Simulation summary

TaNbCuAl3 (R3m), -1% [1-100] uniaxial strain / PET-MAD-S 1.6 (machine-learned potential) (remark: without LO-TO splitting) / highest zone-center phonon frequency 553 cm-1
Ga3AlPAs3 (Pmm2), -3% biaxial strain in the (001) plane / r2SCAN meta-GGA (remark: without LO-TO splitting) / highest zone-center phonon frequency 441 cm-1
Ta5Fe (Cmmm) / HSE06 hybrid DFT (remark: without LO-TO splitting) / highest zone-center phonon frequency 217 cm-1
BaAu2Ga2 (I4/mmm) / SOGGA (remark: without LO-TO splitting) / highest zone-center phonon frequency 171 cm-1
Ir4Ni (R-3m), ε_biax = -3% in the (0001) plane, all other strains zero / r2SCAN meta-GGA (remark: without LO-TO splitting) / highest zone-center phonon frequency 289 cm-1
B5N2PAs2 (Cm) / DFT (PBEsol) (remark: without LO-TO splitting) / highest zone-center phonon frequency 906 cm-1
FePtSi2 (P4/mmm) / r2SCAN meta-GGA (remark: without LO-TO splitting) / highest zone-center phonon frequency 289 cm-1
Ca2CuO2I (R-3m) / r2SCAN meta-GGA (remark: without LO-TO splitting) / highest zone-center phonon frequency 645 cm-1
Gd3RbNa2S6 (C2/m) / SevenNet-0 (machine-learned potential) (remark: without LO-TO splitting) / highest zone-center phonon frequency 266 cm-1
InGa5P5Sb (P3m1), (0001) plane strained biaxially by +1.2% / SevenNet-0 (machine-learned potential) (remark: without LO-TO splitting) / highest zone-center phonon frequency 336 cm-1
Cs2MgPbSe4 (I-42m) / DFT (PBEsol) (remark: without LO-TO splitting) / highest zone-center phonon frequency 266 cm-1
ScCo2Hf (Fm-3m) / r2SCAN meta-GGA (remark: without LO-TO splitting) / highest zone-center phonon frequency 259 cm-1
ScIrGa2 (Cmcm), at 3 GPa / r2SCAN meta-GGA (remark: without LO-TO splitting) / highest zone-center phonon frequency 242 cm-1
SrPbO3 (R-3), in the BaPbO3 lattice / DFT (PBEsol) (remark: without LO-TO splitting) / highest zone-center phonon frequency 475 cm-1
Rb2HgGeSe4 (I-42m), -1.5% biaxial strain in the (100) plane / r2SCAN meta-GGA (remark: without LO-TO splitting) / highest zone-center phonon frequency 270 cm-1
GaPV2O8 (C2/m) / r2SCAN meta-GGA (remark: without LO-TO splitting) / highest zone-center phonon frequency 932 cm-1
MnRh2Al3 (P4/mmm), ε_biax = +1.5% in the (001) plane, all other strains zero / SevenNet-0 (machine-learned potential) (remark: without LO-TO splitting) / highest zone-center phonon frequency 356 cm-1
MgAl2TiO6 (R3), -1.2% [0001] uniaxial strain / MACE-MPA-0 (machine-learned potential) (remark: without LO-TO splitting) / highest zone-center phonon frequency 708 cm-1
PbCd3TeSSe2 (Cm), in the PbZn3TeSSe2 lattice / r2SCAN meta-GGA (remark: without LO-TO splitting) / highest zone-center phonon frequency 305 cm-1
Rb3KS2 (P-4m2) / PET-OMat-S (machine-learned potential) (remark: without LO-TO splitting) / highest zone-center phonon frequency 172 cm-1
La5YAu4Zn2 (I4mm) / DFT (PBEsol) (remark: without LO-TO splitting) / highest zone-center phonon frequency 148 cm-1
Sc6GaN7 (I4/mmm) / PET-OMAD-S (machine-learned potential) (remark: without LO-TO splitting) / highest zone-center phonon frequency 701 cm-1
Cu2In4SbAsTe4 (C222) / DFT (PBEsol) (remark: without LO-TO splitting) / highest zone-center phonon frequency 205 cm-1
3R-InSe, +1.5% [1-100]/[0001] shear strain / rVV10 (remark: without LO-TO splitting) / highest zone-center phonon frequency 211 cm-1; vs measured: unstrained InSe (γ (3R), R3m): highest zone-centre phonon = 225 cm⁻¹ (single crystal, A1 nonpolar mode, Raman scattering)
HfRu2Ga (P4/mmm) / DFT (PBEsol) (remark: without LO-TO splitting) / highest zone-center phonon frequency 235 cm-1
Cd2Sn2S3Se (Cm) / r2SCAN meta-GGA (remark: without LO-TO splitting) / highest zone-center phonon frequency 278 cm-1
TaV2SiC4 (P3m1), at 4.5 GPa / PET-OMat-S (machine-learned potential) (remark: without LO-TO splitting) / highest zone-center phonon frequency 712 cm-1
Gd3ScO (Pm-3m), at 3 GPa / DFT (PBEsol) (remark: not the ground state; without LO-TO splitting) / highest zone-center phonon frequency 355 cm-1
RuNiCuAl3 (P4mm) / HSE06 hybrid DFT (remark: without LO-TO splitting) / highest zone-center phonon frequency 389 cm-1
SrAg2GaGe (Imm2) / PET-MAD-S 1.6 (machine-learned potential) (remark: without LO-TO splitting) / highest zone-center phonon frequency 197 cm-1
SrLu2S2H4 (I4/mmm) / PBEsol+D3(BJ)+SOC (remark: without LO-TO splitting) / highest zone-center phonon frequency 1123 cm-1
Ag2HgSiS3Te (Cm) / HSE06 hybrid DFT (remark: without LO-TO splitting) / highest zone-center phonon frequency 504 cm-1